DFT results

With r2SCAN+D3(BJ), we obtain for AlB3N4 [Imm2, No. 44] a longest distance from B to its first shell of neighbours of 1.509 Å.